DFT results

## Ba2RhZn6 (space group P-3m1)
r2SCAN meta-GGA results
width of hyperbolic range: 0.00 eV
mean interband ε2 from 800 to 2500 nm: 30

## Y3CrS6 (space group Pnnm)
r2SCAN meta-GGA results
effective density of valence states at 300 K: 1.4e+19 per cm³
distance to the next valence band of its spin: 0.00 eV
distance to the valence top of the other spin: 0.03 eV

## CeZrSe4 (space group C2/m)
r2SCAN+rVV10 shifted to the HSE06 gap results
refractive index at 589 nm (perpendicular to the bc plane): 3.10
refractive index at 589 nm (along b): 3.77
refractive index at 589 nm (along c): 3.90

## β′-NbRu
r2SCAN meta-GGA results
reflectance (450 nm): 61 %
reflectance (550 nm): 58 %
reflectance (633 nm): 54 %
reflectance (650 nm): 54 %

## K3Ti2TaO8 (space group P-3m1)
r2SCAN + SOC results
r2SCAN gap with the coupling: 3.38 eV

## Cu6ScO8Cl (space group Fm-3m)
r2SCAN meta-GGA results
mean Bader charge (Cu): 1.22 e
mean Bader charge (Sc): 2.15 e
mean Bader charge (Cl): -0.77 e
mean Bader charge (O): -1.08 e

## Cs2Be2O3 (space group P21/c)
HSE06 hybrid DFT results
computed band gap: 4.76 eV

## Fe2Pt3Zn (space group P4/mmm)
r2SCAN + SOC results
magnetic anisotropy constant: 3.05 MJ/m³
magnetic anisotropy energy: 0.80 meV per magnetic atom
magnetic anisotropy field: 7.6 T
magnetic hardness parameter: 1.94
bound on the energy product: 203 kJ/m³
spin magnetisation: 1.01 T

## ScRh3Ga2 (space group P-3m1)
r2SCAN meta-GGA results
interband ε2 (3 eV): 13
interband ε2 (5 eV): 13

## BaSiO3 (space group P-1)
r2SCAN meta-GGA results
bulk modulus: 66 GPa

## Tl3WI2Cl6 (space group P-1)
HSE06 hybrid DFT results
computed least direct gap: 0.44 eV

## Sc2CoZn3 (space group R-3m)
r2SCAN meta-GGA results
width of hyperbolic range: 0.00 eV
mean interband ε2 from 800 to 2500 nm: 31